When the Sr_Hf–Ta_Hf complex in o-hafnium oxide (space group Pca2_1, #29) is calculated with DFT-HSE06 (remark: the host may rearrange around Sr_Hf–Ta_Hf(+2); the host may rearrange around Sr_Hf(+1)), the binding energy Eb (isolated defects minus complex) for Sr_Hf⁺ + Ta_Hf⁺ ⇌ (Sr_Hf–Ta_Hf)²⁺ is 0.13 eV.